DFT results

## isolated Mo adatom on Mo(110) with in-surface W at a concentration of 1/4 ML
PBEsol results
remark: not checked against measurements; the added element's arrangement is assumed
hopping diffusion barrier in the easiest direction: 0.670 eV

## Mo monomer on Cu(100) with a quarter of the first-layer atoms replaced by Ni
r²SCAN+rVV10 results
remark: not checked against measurements; a lower route may have been missed; functionals disagree on its spin; the added element's arrangement is assumed
hopping diffusion barrier in the easiest direction: 0.712 eV